Mg2 Mn1 Se3(100) (Imm2), d_slab = 8.4 Å by PBEsol (remark: not the ground state) => ionisation energy 5.4 eV